Formula, System, Functional, Remark, Areal density of contacts from the film's N to the electrode's Pt [per nm²], Shortest length of contacts from the film's N to the electrode's Pt [Å], Mean length of contacts from the film's N to the electrode's Pt [Å], Areal density of contacts from the film's Al to the electrode's Pt [per nm²], Shortest length of contacts from the film's Al to the electrode's Pt [Å], Mean length of contacts from the film's Al to the electrode's Pt [Å]
"short-circuited metal-insulator-metal stack (metal: Pt(111), insulator: wurtzite AlN(0001))", "8 cation planes thick, fcc Pt strained to fit the film, abrupt single-domain model, with 1/3 N removed for each outermost cation at its top interface, polarized away from the top interface, at the interface that the polarization points away from", r2SCAN+rVV10, not checked against measurements; an electrode reconstructed, 8.0, 2.15, 2.15, 32.0, 2.41, 2.76